Calculated properties

[r²SCAN+rVV10] LaZnSb (lanthanum zinc antimonide) (P3m1): absorption of a small sphere in water (400 to 700 nm) = 13 μm²/μm³, absorption of a small sphere in water (700 to 1350 nm) = 4.0 μm²/μm³
[r²SCAN] TiIn2 (P4/mmm): absorption of a small sphere in water (400 to 700 nm) = 12 μm²/μm³, absorption of a small sphere in water (700 to 1350 nm) = 6.8 μm²/μm³
[r²SCAN] Ni3Ga4 (Ia-3d): absorption of a small sphere in water (400 to 700 nm) = 19 μm²/μm³, absorption of a small sphere in water (700 to 1350 nm) = 6.1 μm²/μm³
[r²SCAN] intermetallic Ag2Au4Ga3 (Cmce): absorption of a small sphere in water (400 to 700 nm) = 17 μm²/μm³, absorption of a small sphere in water (700 to 1350 nm) = 2.7 μm²/μm³
[r²SCAN] Cu3Ag (Pmma): absorption of a small sphere in water (400 to 700 nm) = 31 μm²/μm³, absorption of a small sphere in water (700 to 1350 nm) = 0.78 μm²/μm³
[r²SCAN] intermetallic HfNb2In (P4/mmm): absorption of a small sphere in water (400 to 700 nm) = 12 μm²/μm³, absorption of a small sphere in water (700 to 1350 nm) = 4.5 μm²/μm³
[r²SCAN] intermetallic Ti3MnRu2 (P4/mmm): absorption of a small sphere in water (400 to 700 nm) = 8.8 μm²/μm³, absorption of a small sphere in water (700 to 1350 nm) = 3.8 μm²/μm³
[r²SCAN+rVV10] TaSeS (P-3m1): absorption of a small sphere in water (400 to 700 nm) = 5.8 μm²/μm³, absorption of a small sphere in water (700 to 1350 nm) = 2.9 μm²/μm³
[r²SCAN+rVV10] Ag2SbBr6 (Pnnm): absorption of a small sphere in water (400 to 700 nm) = 3.5 μm²/μm³, absorption of a small sphere in water (700 to 1350 nm) = 7.2 μm²/μm³
[r²SCAN] intermetallic Ti2Pd3 (Cmcm): absorption of a small sphere in water (400 to 700 nm) = 11 μm²/μm³, absorption of a small sphere in water (700 to 1350 nm) = 6.5 μm²/μm³
[r²SCAN] intermetallic Ti4WAu3 (P4/mmm): absorption of a small sphere in water (400 to 700 nm) = 16 μm²/μm³, absorption of a small sphere in water (700 to 1350 nm) = 6.2 μm²/μm³
[r²SCAN] Sr2Pt4Si3Sb (P-4m2): absorption of a small sphere in water (400 to 700 nm) = 28 μm²/μm³, absorption of a small sphere in water (700 to 1350 nm) = 5.0 μm²/μm³
[r²SCAN] intermetallic Sc3CoGa3Sn2 (P-62m): absorption of a small sphere in water (400 to 700 nm) = 8.8 μm²/μm³, absorption of a small sphere in water (700 to 1350 nm) = 3.5 μm²/μm³
[r²SCAN] intermetallic Y3RhIn5 (P-62m): absorption of a small sphere in water (400 to 700 nm) = 13 μm²/μm³, absorption of a small sphere in water (700 to 1350 nm) = 5.5 μm²/μm³
[r²SCAN] intermetallic Y2AgAu4Ga3 (P-4m2): absorption of a small sphere in water (400 to 700 nm) = 28 μm²/μm³, absorption of a small sphere in water (700 to 1350 nm) = 4.3 μm²/μm³
[r²SCAN] intermetallic BaMg5Ga3 (Cmcm): absorption of a small sphere in water (400 to 700 nm) = 15 μm²/μm³, absorption of a small sphere in water (700 to 1350 nm) = 5.3 μm²/μm³
[r²SCAN] W3RuIr2 (P4/mmm): absorption of a small sphere in water (400 to 700 nm) = 8.8 μm²/μm³, absorption of a small sphere in water (700 to 1350 nm) = 4.4 μm²/μm³
[r²SCAN] ErPtSi (Pnma): absorption of a small sphere in water (400 to 700 nm) = 17 μm²/μm³, absorption of a small sphere in water (700 to 1350 nm) = 7.9 μm²/μm³
[r²SCAN] intermetallic NbZn4 (Imma): absorption of a small sphere in water (400 to 700 nm) = 15 μm²/μm³, absorption of a small sphere in water (700 to 1350 nm) = 5.3 μm²/μm³
[r²SCAN] intermetallic MnFeZnGa (I-4m2): absorption of a small sphere in water (400 to 700 nm) = 18 μm²/μm³, absorption of a small sphere in water (700 to 1350 nm) = 6.5 μm²/μm³
[r²SCAN] Sc3Ru5Si2 (P4/mbm): absorption of a small sphere in water (400 to 700 nm) = 12 μm²/μm³, absorption of a small sphere in water (700 to 1350 nm) = 7.8 μm²/μm³
[r²SCAN] intermetallic La5Ni5Zn2 (C2/m): absorption of a small sphere in water (400 to 700 nm) = 14 μm²/μm³, absorption of a small sphere in water (700 to 1350 nm) = 5.2 μm²/μm³
[r²SCAN] intermetallic CaPd2Al (P63/mmc): absorption of a small sphere in water (400 to 700 nm) = 32 μm²/μm³, absorption of a small sphere in water (700 to 1350 nm) = 6.9 μm²/μm³
[r²SCAN] intermetallic NiCu6Zn5 (Immm): absorption of a small sphere in water (400 to 700 nm) = 22 μm²/μm³, absorption of a small sphere in water (700 to 1350 nm) = 2.1 μm²/μm³